Simulation summary

| formula | system | method | distance between the Ni and Cl atoms whose bond is broken in the reaction [Å] | Ni–Cl Mayer BO (bond cleaved in the reaction) | distance between the In and C atoms whose bond is broken in the reaction [Å] | In–C Mayer BO (bond cleaved in the reaction) | Ni–C separation for the bond created by the reaction [Å] | MBO(Ni–C) for the bond formed during the reaction |
|---|---|---|---|---|---|---|---|---|
| post-reactive complex for NiCl₂ + In(CH₃)₃ → Ni(CH₃)Cl + In(CH₃)₂Cl (ligand exchange, gas phase) | spin multiplicity 3 | ωB97X-D3(BJ) | 2.27 | 0.60 | 4.60 | 0.00 | 1.94 | 1.04 |